MgHg<sub>2</sub> (#12)
functional: GGA-PBE
remark: doubtful: it includes the strain energy of another functional's geometry
formation energy: -0.22 eV/atom
measured: MgHg2 (I4/mmm): formation enthalpy -60.5 kJ/mol, or -0.209 eV/atom (298 K, Knudsen effusion mass spectrometry)

Si<sub>4</sub>Ge<sub>3</sub>Sn (#6)
functional: GGA-PBEsol
mean distance from Ge to its 4 nearest neighbours: 2.460 Å